Simulation summary

rev-vdW-DF2 run on reaction MoCp2Cl2* + Al* → MoCp2Cl* + AlCl* on Mo(110) (remark: further bonds break past the saddle) finished: transition-state Mo–Cl bond length for the bond being broken = 2.54 Å, d(Cl–Al) at the transition state for the incipient bond = 3.38 Å, rigid-slab imaginary frequency at the first-order saddle point, given as a positive number = 102 cm⁻¹, net adsorbate charge at the transition state from Bader analysis = -1.08 e, ΔZPE‡ (forward) = -0.03 eV